compound	space group	case	theory	remark	smallest-magnitude principal value of the ¹⁹F hyperfine tensor [MHz]	¹⁹F hyperfine A-tensor eigenvalue with the second-largest absolute value [MHz]	largest-magnitude principal value of the ¹⁹F hyperfine tensor [MHz]	AFC^core(¹⁹F) [MHz]
wurtzite GaN	P6_3mc, No. 186	P_{N}-F_{i} pair, charge 0, spin 1/2, about Cs symmetry, nucleus: F with 1 P at 2.07 Å, 3 Ga at 2.08 to 2.11 Å and 2 N at 2.36 Å, part of the defect, 2.07 Å from the atom with the most spin	DFT-HSE06	this charge is never the stable one; in a test radical the isotropic part was over 25% off the all-electron value	317	317	1092	-178
4H-SiC	P63mc	F on C's site next to N on C's site, 4H polytype, charge +1, spin 1/2, on the hexagonal site of C and the quasi-cubic site of C, about C1 symmetry, nucleus: F with 1 Si at 1.61 Å, part of the defect, 2.24 Å from the atom with the most spin	DFT-HSE06	this charge is never the stable one; in a test radical the isotropic part was over 25% off the all-electron value	182	193	325	-25.8
cubic C	Fd-3m, No. 227	F_{C}, charge +2, spin 1/2, about C3v symmetry, nucleus: F with 1 C at 1.46 Å, part of the defect, 1.95 Å from the atom with the most spin	DFT-HSE06	in a test radical the isotropic part was over 25% off the all-electron value	3132	3132	3173	56.2
alpha-quartz SiO2	P3_221, No. 154	C_{Si}-F_{O} pair, charge 0, spin 1/2, about C1 symmetry, nucleus: F with 1 Si at 1.58 Å, part of the defect, 2.85 Å from the atom with the most spin	DFT-HSE06	in a test radical the isotropic part was over 25% off the all-electron value	17.8	18.1	24.9	0.29
monoclinic HfO2	P2_1/c, No. 14	F_{i}-H_{i} pair, charge -1, spin 1/2, about C1 symmetry, nucleus: F with 3 Hf at 2.10 to 2.49 Å and 2 O at 2.25 Å, part of the defect, 3.45 Å from the atom with the most spin	DFT-HSE06	this charge is never the stable one; in a test radical the isotropic part was over 25% off the all-electron value	1.43	1.50	8.99	-0.85
zinc-blende SiGe	-	V_{Ge}-F_{i} pair, an ordered alloy, charge -1, spin 1, about Cs symmetry, nucleus: F with 1 Si at 1.63 Å, part of the defect, 2.84 Å from the atom with the most spin	DFT-HSE06	rough, as it's sensitive to the k-mesh; in a test radical the isotropic part was over 25% off the all-electron value	0.69	2.70	-15.8	-12.9
bixbyite In2O3	Ia-3, No. 206	F_{O}-F_{i} pair, charge +1, spin 1/2, about C1 symmetry, nucleus: F with 3 In at 2.12 to 2.28 Å and 1 F at 2.41 Å, part of the defect, 4.31 Å from the atom with the most spin	DFT-HSE06	in a test radical the isotropic part was over 25% off the all-electron value	0.58	-2.87	-3.48	-0.55
diamond cubic Si	-	Sn_{Si}-F_{i} pair, charge 0, spin 1/2, about Cs symmetry, nucleus: F with 1 Si at 1.66 Å and 1 Sn at 2.20 Å, part of the defect, 2.2 Å from the atom with the most spin	DFT-HSE06	this charge is never the stable one; probably depends on the cell's size; in a test radical the isotropic part was over 25% off the all-electron value	224	224	243	0.42
monoclinic indium gallium zinc oxide InGaZnO4	P2/m, No. 10	Sn_{Ga}-F_{i} pair, Ga and Zn ordered in rows, charge +1, spin 1/2, about Cs symmetry, nucleus: F with 2 Zn at 1.95 Å and 1 Sn at 2.07 Å, part of the defect, 2.29 Å from the atom with the most spin	DFT-HSE06	in a test radical the isotropic part was over 25% off the all-electron value	58.3	58.8	191	-27.5
HfZrO4	Pc	F on O's site next to a vacancy of O, polar orthorhombic phase, Hf and Zr in alternate (001) planes, charge 0, spin 1/2, on the O site with 2 Hf and 1 Zr at a mean 2.11 Å and the O site with 2 Hf and 2 Zr at a mean 2.19 Å, about C1 symmetry, nucleus: F with 2 Hf at 2.19 to 2.28 Å, 1 Zr at 2.31 Å and 1 O at 2.50 Å, part of the defect, 5.12 Å from the atom with the most spin	DFT-HSE06	in a test radical the isotropic part was over 25% off the all-electron value	3.18	4.34	11.0	-0.48
monoclinic ZrO2	P2_1/c, No. 14	F_{i}-H_{i} pair, charge -1, spin 1/2, about C1 symmetry, nucleus: F with 3 Zr at 2.11 to 2.48 Å and 2 O at 2.26 to 2.27 Å, part of the defect, 3.43 Å from the atom with the most spin	DFT-HSE06	this charge is never the stable one; in a test radical the isotropic part was over 25% off the all-electron value	2.09	2.12	11.2	-1.12